Simulation summary

compound, symmetry, functional, cell volume per atom [Å3/atom]
TiAg2, P6/mmm, PBEsol, 16.4
TiCuAl₂, No. 160, r2SCAN, 14.8
Ga₂S₂Te, No. 109, MACE-MPA-0 (machine-learned potential), 27.3
YTiNO₂, No. 24, r2SCANh+SOC, 11.4
HfTaGaC, P-3m1, PBEsol, 14.9
HPbSI, No. 12, optPBE-vdW, 27.5
Ti4AgZn, P4/mmm, PBEsol, 16.1
Sr₂ZrAlO₆, No. 225, SCAN, 12.4